| Crystal | Case | Method | Remark | Result |
|---|---|---|---|---|
| Si(110), with one H on each top Si atom | surface Si atom (bonded to 3 Si, and to O of the adsorbate; level with the adsorbate-free surface's top heavy atom) beside reacted MoO2Cl2 (turned into Cl2HMoO2 (with H from the slab, on Si)), coverage 0.80 per nm² | HSE06 ΔSCF on r2SCAN+rVV10 geometries | its lab check passed, but had no case like this; other products may be lower | core-level Si 2p3/2 binding energy (from the vacuum level of the adsorbate-free surface, calibrated to one measured line) 104.91 eV; core-level Si 2p3/2 binding-energy shift (relative to the substrate's own line) 0.96 eV |
| α-cristobalite SiO₂(101) surface with 4.9 single silanol groups per nm² | Si atom (in C4H11O2Si; bonded to 2 O and C, and to O of the surface) of the adsorbed product of the step O-Si(nPr)(OMe)2* + H2O → O-Si(nPr)(OH)(OMe)* + MeOH (earlier: Si(nPr)(OMe)3 binds at O-H and loses OMe as MeOH), at a coverage of 0.61/nm² | HSE06 ΔSCF on r2SCAN+rVV10 geometries | its lab check passed, but had no case like this; the product may have lower forms | core-level Si 2p3/2 binding energy (from the vacuum level of the adsorbate-free surface, calibrated to one measured line) 107.82 eV; core-level Si 2p3/2 binding-energy shift (relative to the substrate's own line) -0.87 eV |
| bare CoSi2(111), ending in a Si-Co-Si trilayer | surface Si atom (bonded to 3 Co and 2 Si, and to Si of the adsorbate; level with the adsorbate-free surface's top heavy atom) beside intact adsorbed SiH2, coverage 0.91 per nm² | r2SCAN ΔSCF on r2SCAN+rVV10 geometries | its lab check passed, but had no case like this | core-level Si 2p3/2 binding energy (from the Fermi level, calibrated to one measured line) 98.77 eV; core-level Si 2p3/2 binding-energy shift (relative to the substrate's own line) -0.62 eV; initial-state part of the Si 2p3/2 shift (relative to the substrate's own line) -0.49 eV; final-state (screening) part of the Si 2p3/2 shift (relative to the substrate's own line) -0.13 eV |
| bare, unpassivated NiSi(010) (space group No. 62, Pnma setting, b shortest) | surface Si atom (bonded to 4 Ni and Si, and to Cl of the adsorbate; 0.2 Å above the adsorbate-free surface's top heavy atom) beside reacted SiCl2 (split into ClSi (on Ni and Si) and Cl (on Si)), at a coverage of 0.89/nm² | RPBE ΔSCF on r2SCAN+rVV10 geometries | its lab check passed, but had no case like this; the thin slab distorts; the surface is metastable, as it has a lower form; other products may be lower | core-level Si 2p3/2 binding energy (from the Fermi level, calibrated to one measured line) 100.00 eV; core-level Si 2p3/2 binding-energy shift (relative to the substrate's own line) 0.33 eV |